regular hafnium-oxygen bond near the interface of amorphous HfO2 on amorphous InGaZn4O7, 0.9 Å into the amorphous HfO2 from interface 1, total charge 0, reaction: Hf-O + H2 → Hf-H + H-O | r2SCAN + transition-state theory with a kT/h prefactor (remark: one path at one site in one model; the reactants have a lower arrangement; not checked against measurements) | log10 of the zero-point-corrected forward rate per second (at 125 °C) 10.9 | log10 of the zero-point-corrected forward rate per second (at 400 °C) 11.9
TaSi2 [P6222], substitutional cobalt impurity at the silicon site (CoSi), rich limits set by the pure elements or spontaneous vacancies, ignoring other compounds | PBEsol on r2SCAN geometries (remark: not checked against measurements) | solution energy (Ta-rich, Co from bulk Co) 0.18 eV | solution energy (Si-rich, Co from bulk Co) 1.05 eV
NH3 on trimethylsilylated α-cristobalite SiO2(101) (2.4 OSiMe3 and 2.4 OH per nm²), coverage 0.61 per nm², intact | CCSD(T)-corrected RPA+rSE//r2SCAN+rVV10 (remark: not checked against measurements; one of several forms of this termination) | adsorption energy (negative if bound) -0.68 eV
ZnInGaO4 [R3m], Sr on Ga's site | r2SCAN with HSE06 band edges + a polaron self-interaction correction (remark: such peaks were too low in GaN; this method missed its lab check on levels) | emission peak if radiative (electron capture at charge 0) 1.18 eV